Simulation summary

HSE06@PBE gives a (110) thin film of cadmium telluride (CdTe) (ca. 14 Å thick, outermost tellurium exchanged for selenium) a calculated minimum vertical band gap of 1.692 eV.

HSEsol gives Zn substituting for Na in Na2SiO3 in Cmc21 (12.5% Zn) a calculated largest gap near E<sub>F</sub> of 4.226 eV and a calculated E<sub>LUMO</sub> − E<sub>HOMO</sub> of 0.000 eV.

DFT (r2SCAN) gives AuAg in P6<sub>3</sub>/mmc, hexagonal a cell volume per atom of 17.4 A^3/atom.

DFT-PBEsol predicts that the (010) surface of NbLaBa<sub>2</sub>O<sub>6</sub> in C2/m, monoclinic (9.2 Å thick) (remark: doubtful: it includes the strain energy of another functional's geometry) has a γ<sub>surf</sub> of 1.20 J/m^2.

r2SCAN+rVV10 gives the (10-10) surface of IrMo in R-3m, rhombohedral (4.7 Å thick) an electronic density of states near the Fermi level (within about 0.2 eV) of 0.835 states/eV per atom.

DFT-PBE gives gallium replacing zinc (Ga<sub>Zn</sub>) (site 3 of 5) in ordered ZnS<sub>0.8</sub>Se<sub>0.2</sub> in Cm, monoclinic (substitution level 1/15) a lattice parameter a of 6.768 angstrom, a lattice constant b of 3.905 angstrom, a c-axis length of 16.18 angstrom, an average bond length at the dopant site (4 nearest neighbors) of 2.526 angstrom and a change in cell volume per atom of 1.709 %.

DFT-PBEsol predicts that Pt<sub>2</sub>CoFe in Pmmm, orthorhombic has an electronic density of states near the Fermi level (within about 0.2 eV) of 1.019 states/eV per atom, a mean Fermi speed of 3.060 10⁵ m/s, a DOS spin polarization near E<sub>F</sub> of -59.54 %, a Voigt–Reuss–Hill shear modulus of 108.4 GPa, a modulus of elasticity (Hill average) of 282.4 GPa and a largest on-site spin moment of 2.918 Bohr magnetons.

HSE06@PBE gives the (110) surface of LiAsSe<sub>2</sub> in C2/m, monoclinic (16.2 Å thick) (remark: doubtful: the cells may differ in a second way, such as a distortion that only some of them made, so their differences needn't come from the stated change) an E<sub>vac</sub> − E<sub>VBM</sub> of 5.29 eV.